DFT results

[DFT-r2SCAN] HgCdF₆ (R-3): nearest-neighbour bond length d(Hg–F) = 2.08 Å, nearest-neighbour bond length d(Cd–F) = 2.21 Å